Simulation summary

compound & space group & system & theory & remark & result \\
\hline
the reaction Al(N(CH3)2)(Cp)* → Al(N(CH3)2)* + (Cp)* on Al-terminated NiAl(100) & - & - & harmonic transition-state theory on optB88-vdW//rev-vdW-DF2 & the same calculation in rev-vdW-DF2 missed its lab check on barriers; an adsorbate's ring lies on the surface, and has nearly left its metal; the saddle is mainly another motion than the bond's breaking & lg(k_fwd/s⁻¹) at 200 °C 2.3; lg(k_fwd/s⁻¹) at 300 °C 4.4; lg(k_fwd/s⁻¹) at 400 °C 5.8 \\
SiO2(0001) (α-quartz, 9.7 geminal SiOH/nm²) & - & etch step (*O)SiF3 + HF(g) + MeOH(g) → *OH + CH3OH(g) + SiF4(g) (HF breaking the last Si-O back bond, with MeOH as the proton's relay; once the site has reacted with 1 HF), 1.44 nm² surface cell & transition-state theory on HSE06-D3(BJ)//r2SCAN+rVV10 with a CCSD(T) cluster correction & r2SCAN+rVV10 missed its lab check on barriers & log10(k/s⁻¹) for barrier crossing from the adsorbed state at 25 °C -12.3; log10(k/s⁻¹) for barrier crossing from the adsorbed state at 250 °C -2.9; log10(k/s⁻¹) for barrier crossing from the adsorbed state at 600 °C 2.2 \\
wurtzite AlN & P63mc & Li_Al–Mg_Al center, charge 0, spin 3/2, about Cs symmetry, nucleus: N with 3 Al at 1.86 to 1.87 Å and 1 Li at 2.03 Å, 3.08 Å from the atom with the most spin & PBEsol on HSE06 geometries & - & a_iso(¹⁴N) 4.32 MHz; dipolar hyperfine coupling T of ¹⁴N (A∥ = A_iso + 2T) 3.15 MHz; ¹⁴N nuclear quadrupole coupling constant 1.20 MHz; local spin population from Voronoi analysis 0.268 electrons \\
gas-phase reaction Zn(C2H5)2 → ZnH(C2H5) + C2H4 & - & - & ωB97M(2)//PBE0-D3(BJ) & the same calculation in ωB97M-V missed its lab check & reaction enthalpy ΔrH at T = 298 K 104.6 kJ mol⁻¹ \\
Ni3Si & Pm-3m & S at a vacancy trap on the Si sublattice & r2SCAN+rVV10 on rescaled r2SCAN geometries & not checked against measurements; the small cell strains the interstitial, raising its energy & base-10 logarithm of the number of vacancies per host atom needed to bind half of the sulfur atoms at 100 °C -78.1; base-10 logarithm of the number of vacancies per host atom needed to bind half of the sulfur atoms at 400 °C -43.7; base-10 logarithm of the number of vacancies per host atom needed to bind half of the sulfur atoms at 800 °C -27.8 \\
AlAs & F-43m & [111] tensile test at a constant confining pressure of 8 GPa, other stresses relaxed, stress and strain measured from the hydrostatically compressed state & r²SCAN & - & volume strain εV in tension at ε = 15% 8.5 %; volume strain εV in tension at ε = 17.5% 10.4 %; volume strain εV in tension at ε = 20% 12.3 %; volume strain εV in tension at ε = 22.5% 14.5 %; volume strain εV in tension at ε = 25% 16.9 % \\
Ni-terminated δ-Ni2Si(100) with Pd substituted for one Ni atom 4.4 Å below the surface & - & indices refer to a cell with b < a < c & r2SCAN+rVV10 on rescaled rev-vdW-DF2 geometries & the same calculation in rev-vdW-DF2 missed its lab check on pure metals; the clean slab may be magnetic & incorporation energy of Pd in place of Ni with respect to crystalline Pd and ferromagnetic crystalline Ni 0.12 eV \\
ferroelectric orthorhombic HfO2 & - & C_O–Sc_Hf center, charge 0, spin 1/2, on the O site with 3 Hf at a mean 2.10 Å, about C1 symmetry, nucleus: Sc with 6 O at 2.05 to 2.31 Å and 1 C at 2.21 Å, part of the defect, 2.21 Å from the atom with the most spin & PBEsol on HSE06 geometries & transition-metal guests' couplings missed their lab check; this charge is never the stable one; the electron may be partly the host's own & isotropic component of the ⁴⁵Sc hyperfine interaction -2.75 MHz; ⁴⁵Sc dipolar hyperfine coupling constant T (A∥ = a_iso + 2T) 2.28 MHz \\
hydroxylated α-Al2O3(0001), with 15.3 bridging OH per nm² & - & reaction O-H* + (O)2TiCl2* → (O)3TiCl* + HCl (later ligand exchange; following O-H* + TiCl4 → O-TiCl3* + HCl and then O-H* + O-TiCl3* → (O)2TiCl2* + HCl; the grafted Ti is bonded to two O and one OH of the surface), 1.37 nm² cell & r2SCAN+rVV10 & the saddle covers only part of the step & net charge of the reacting Ti atom from Bader analysis of the transition state 2.24 e; net charge of the reacting Cl atom from Bader analysis of the transition state -0.74 e \\
amorphous In-Ga-Zn oxide (In:Ga:Zn = 4:1:1) & - & In atom (bonded to 5 O; 3.45 Å from the defect) at interstitial H (charge -1; as H on metal; nearest metals Ga at 1.6 Å, Zn at 1.8 Å, In at 2.5 Å, Zn at 2.7 Å and Ga at 3.1 Å) & r²SCAN & not checked against measurements; a learned potential made the glass; usually not the lowest form at this charge; includes a lasting rearrangement of the glass; without the cell's charged background, about 0.2 eV higher per unit of positive charge; with the core hole its sign may differ & initial-state contribution to the In 1s binding energy shift from the average over In atoms in the defect-free film -0.37 eV; In 1s binding energy shift without final-state effects, relative to the same atom in the absence of the defect 0.04 eV \\
transition state for the gas-phase silylation reaction Nb(CH3)3Cl2 + Si2H6 → Nb(SiH3)(CH3)2Cl2 + SiH3CH3 & - & along the singlet reaction coordinate & ωB97X-D3(BJ) & - & distance between the Si and C atoms of the bond being made 2.25 Å; Mayer bond order of the forming Si-C bond 0.49 \\
zinc blende InP & - & O_P–S_P center, charge +1, spin 1/2, about Cs symmetry, nucleus: S with 4 In at 2.63 to 2.72 Å, part of the defect, 2.72 Å from the atom with the most spin & HSE & this charge is never the stable one; the isotropic part lacks core polarization & ³³S hfcc a_iso 18.6 MHz; anisotropic ³³S hyperfine parameter b (A∥ = a + 2b) 1.98 MHz \\
SiH4* → SiH3* + H* step on a NiSi(111) slab with Ni/Si termination and 0.6 iPr-dad per nm² already adsorbed & - & 1.54 nm² cell, iPr-dad: 1,4-diisopropyl-1,4-diazabutadiene & RPBE//rev-vdW-DF2 & the reactant is unbound in this method, so this means little & activation barrier relative to the adsorbed reactant 0.31 eV \\
the third transition state in the aqueous cleavage of the Hf-O bond of Hf(OH)3-OHf(OH)3 (a cluster model of HfO2) by H3PO4 & - & no further explicit waters, etchant at 1 mol/L, a path on which the metal first binds the new group; at this point: H transfer & ωB97M-V/SMD//B3LYP-D4 & - & Wiberg bond order between the central Hf and the leaving O 0.56; charge of the central Hf in Knizia's intrinsic atomic orbital scheme 1.84 e; leaving O atom charge (IAO) -0.83 e \\
clean TiN(100) & - & surface Ti atom (bonded to 5 N and H; 0.1 Å below the adsorbate-free surface's top heavy atom) beside the adsorbed product of the step Si2H6 → SiH3* + SiH3*, 0.86 nm⁻² coverage & r2SCAN on r2SCAN+rVV10 geometries & the product may have lower forms & ground-state QTAIM charge of Ti 1.78 e; Ti Bader charge (core-hole state, incl. hole charge) 1.40 e \\
silver at the (11-23)[1-100] symmetric tilt grain boundary in hcp ruthenium & - & 0.83 nm² per solute atom & r²SCAN & this method missed its lab check & segregation energy at the most stable site, relative to a substitutional site in bulk Ru (negative = favorable segregation) -1.25 eV \\
ordered AlSb0.5As0.5 & P-4m2 & F_i, atomically ordered alloy, each species in equilibrium with its pure elemental phase & HSE & a lower state may be missing; not checked against measurements & formation energy ΔEf with the Fermi level at the center of the bandgap -3.11 eV; lowest-formation-energy charge state at midgap -1 e; energy of formation for net charge +1 with the electron chemical potential at the VBM -2.87 eV; energy of formation for net charge -1 with the electron chemical potential at the VBM -2.44 eV \\
amorphous Ga-Zn-O with Ga:Zn = 1:2 & - & O atom (bonded to 3 Zn; 3.46 Å from the defect) at an O vacancy (charge +2; the missing O was bonded to 1 Ga and 3 Zn; nearest metals Zn at 2.3 Å, Zn at 2.8 Å, Zn at 3.3 Å, Zn at 3.3 Å and Zn at 3.6 Å) & LAK on r2SCAN geometries & such values missed their lab check; a learned potential made the glass; includes a lasting rearrangement of the glass & ¹⁷O NMR quadrupolar coupling parameter C_Q 4.58 MHz \\
MoP & P-6m2 & freestanding (10-10) thin film (t = 0.84 nm), [1-210] transport at 300 K, asymmetrically terminated film of 6 atomic planes, P-terminated top side decorated with ordered O adatoms at an areal density of 9.7 nm⁻² & PBEsol + non-self-consistent spin-orbit coupling on rescaled r2SCAN geometries & not checked against measurements & ballistic conductance per width G/W at -0.2 eV relative to the Fermi level 5.65 G₀/nm; ballistic conductance per width G/W at -0.1 eV relative to the Fermi level 5.97 G₀/nm; ballistic conductance per width G/W at +0.1 eV relative to the Fermi level 6.01 G₀/nm; ballistic conductance per width G/W at +0.2 eV relative to the Fermi level 5.74 G₀/nm \\
amorphous phase of In-Ga-Zn-O with 3:2:1 cation stoichiometry & - & O atom (bonded to 2 In, 1 Ga and 1 Zn; 3.60 Å from the defect) at an O vacancy holding one H (charge -1; as H on metal; the missing O was bonded to 2 In and 2 Ga; nearest metals Ga at 1.6 Å, Ga at 1.7 Å, In at 2.5 Å, In at 2.9 Å and In at 3.5 Å) & HSE06 on r2SCAN geometries & such values missed their lab check; a learned potential made the glass; metals trap two of the electrons, and in HSE06 such forms are almost never as stable as charge +1; includes a lasting rearrangement of the glass & ¹⁷O NMR quadrupolar coupling parameter C_Q 2.31 MHz \\
stibnite Sb2S3 & - & Si_S, Wyckoff 4c, CN = 3 (Sb), d_avg = 2.75 Å & DD-RSH-CAM & - & Si–S nearest-neighbour bond length for charge +4 2.14 Å; silicon displacement from the lattice site in the +4 charge state 2.36 Å; Si–S nearest-neighbour bond length for charge 0 2.25 Å; silicon displacement from the lattice site in the 0 charge state 0.67 Å; Si–Sb nearest-neighbour bond length for charge -2 2.64 Å; silicon displacement from the lattice site in the -2 charge state 0.25 Å \\
vtms adsorbed on Al/Cu-terminated η2-CuAl(001) (axes b < c < a) & - & vtms: vinyltrimethylsilane, SiC5H12 & rev-vdW-DF2 & - & shortest C–Al bond length between adsorbate and surface 2.03 Å; C-C bond length of the adsorbed species 1.54 Å; C–Si bond length in the adsorbate 1.89 Å \\
Rh_i in amorphous Zr2Al2O7 & - & net charge -1, Fermi energy at midgap, cell average over ground-state sites & DD-PBE0 on r2SCAN geometries & not checked against measurements; a learned potential made the glass & solution energy relative to a free Rh atom -0.74 eV \\
P42/nmc tetragonal ZrO2 containing 3.12% strontium and 6.25% niobium on the metal sites & - & fully relaxed, single Zr29Nb2SrO64 SQS & r2SCAN+rVV10 & this method missed its lab check & E − E_Pca2_1 13.6 meV per formula unit \\